[PET-OMat-S (machine-learned potential)] orthorhombic BaIrBi2 in #63: ΔEf = -0.38 eV per atom
[r²SCAN+D3(BJ)] trigonal ordered In0.625Ga0.375Se in #156, uniaxial strain ε = +2% along [11-20]: mean transverse normal strain = -0.514 %
[HSE] rhombohedral RbNa2Au3BiP in #160: calculated lowest direct bandgap = 1.074 eV
[r²SCAN] Mg2Zn2Se3Te in P3m1: bulk modulus B = 51 GPa
[r²SCAN+SOC] tetragonal Pd4Ag2AlZn in #123: density of states within about 0.2 eV of the Fermi energy = 0.252 states/eV per atom
[GGA-PBEsol] rhombohedral Ge5Si2 in #160, P = 4.5 GPa (remark: doubtful: the gap is so narrow that the bands may be inverted): electron effective mass m* = 0.25 m₀
[SG4] InSeCl7 in P1 (remark: doubtful): electron effective mass m* = 3.96 m₀
[PBE0@PBE] Bi2Te3, sheet: conduction band minimum below the vacuum level = 3.83 eV
[SevenNet-0+D3(BJ) (machine-learned potential)] rhombohedral CdInBiTe in #160: ΔEf = -0.13 eV per atom
[r²SCAN] HfV2C2 in P3m1, on the lattice of HfTi2C2: magnetization M = 0.30 Bohr magnetons per atom
[rVV10] trigonal RhC6N6H3 in #162, under biaxial strain of -1.2% in the (0001) plane: mean atomic volume = 13.5 Å³ per atom
[PET-OMat-S+D3(BJ) (machine-learned potential)] monoclinic GaBr2I in #12: lowest optical phonon frequency at Γ (imaginary shown as negative) = 21.72 cm⁻¹
[GGA-PBEsol] tetragonal CuPN2 in #122, under biaxial strain of +1.2% in the (001) plane: median energy of optical excitations = 7.159 eV, strain energy = 2.025 meV/atom, average in-plane stress (tensile positive) = 3.324 GPa
[r²SCAN] rhombohedral NpCo2 in #166 (remark: doubtful: the cells may be in different spin or electronic states, so their differences needn't come from the stated change): ΔEf = -0.07 eV per atom
[MGGAC] LuNbSe4 in C2/c, +0.5% biaxial strain in the (001) plane: calculated lowest direct bandgap = 0.584 eV
[r²SCAN+rVV10] tetragonal Ta4Os2NiPdSn4 in #82: electron effective mass m* = 0.67 m₀